Simulation summary

[transition-state theory on rev-vdW-DF2//r²SCAN+rVV10 (no better than guessing on published processes)] Mo(110) (bare) against a-Si3N4 terminated by NH2 at 4.3 per nm² and NH at 4.3 per nm², initial uptake of MoCl5 after the inhibitor bis(dimethylamino)dimethylsilane (100 Pa; a full layer wherever it stays), precursor pressure at the surface 10 Pa (remark: this method missed its lab check on sticking probabilities; first steps on ideal surfaces, not a film's selectivity; one patch of a glass that a learned potential made; the limits are for a further step that takes 1 s or no time; the slab has a lower form; this approach missed its lab check on selectivity; uptake on Mo(110) is rough; uptake on Si3N4 may be too high): lower bound on the base-10 logarithm of the uptake rate on Mo(110) relative to Si3N4 at 550 °C = 0.4, upper bound for the uptake rate on Mo(110) relative to that on Si3N4, as log10, at 550 °C = 1.4